Calculated properties

We ran a study of an altermagnet's splitting in HSE06 (with r²SCAN+U's k-mesh correction) on LiCr$_2$F$_6$ in P4$_2$nm and found that its mean altermagnetic spin-splitting energy calculated with the HSE06 hybrid functional is 0.008 eV.

We ran a test of r²SCAN+U's magnetic order (no splitting calculated) on ScWO$_4$ in P2$_1$ and found that its mean altermagnetic spin-splitting energy calculated with the HSE06 hybrid functional is 0.000 eV.

When Co2(AsO4)Cl in I41/amd is calculated with a study of an altermagnet's splitting in HSE06 (with r²SCAN+U's k-mesh correction), the mean altermagnetic spin-splitting energy calculated with the HSE06 hybrid functional is 0.062 eV.

We ran a test of r²SCAN+U's magnetic order (no splitting calculated) on MnSn(BO$_3$)$_2$ in R-3 and found that its mean altermagnetic spin-splitting energy calculated with the HSE06 hybrid functional is 0.000 eV.

We ran a study of an altermagnet's splitting in HSE06 (with r²SCAN's k-mesh correction) on K$_4$ScCr$_2$F$_{12}$ in I4$_1$md (remark: from a coarse k-mesh) and found that its mean altermagnetic spin-splitting energy calculated with the HSE06 hybrid functional is 0.111 eV.

We ran a test of r²SCAN+U's magnetic order (no splitting calculated) on CaNiPd$_3$O$_8$ in R-3m and found that its mean altermagnetic spin-splitting energy calculated with the HSE06 hybrid functional is 0.000 eV.

We ran a study of an altermagnet's splitting in HSE06 (with r²SCAN+rVV10's k-mesh correction) on potassium hexachlorotechnetate (K$_2$TcCl$_6$) in P2$_1$/c and found that its mean altermagnetic spin-splitting energy calculated with the HSE06 hybrid functional is 0.005 eV.

We ran a study of an altermagnet's splitting in HSE06 (with r²SCAN's k-mesh correction) on CaMn$_2$Sb$_2$ in I4$_1$md (remark: from a coarse k-mesh) and found that its mean altermagnetic spin-splitting energy calculated with the HSE06 hybrid functional is 0.101 eV.